Simulation summary

Q: What does r2SCAN meta-GGA give for an O atom (bonded to 1 In, 1 Ga and 2 Zn; 2.71 Å from the defect) at interstitial H (charge -1; as H on metal; nearest metals Zn at 1.7 Å, In at 1.9 Å, Zn at 2.7 Å, In at 2.9 Å and Ga at 3.3 Å) in am-InGaZnO4 (remark: not checked against measurements; a learned potential made the glass; usually not the lowest form at this charge; includes a lasting rearrangement of the glass; without the cell's charged background, about 0.2 eV higher per unit of positive charge; with the core hole its sign may differ)?
A: The ΔEB(O 1s, initial state) with respect to the pristine-film O average is -0.04 eV and the ΔEB(O 1s, initial state) with respect to the same site in the defect-free cell is -0.06 eV.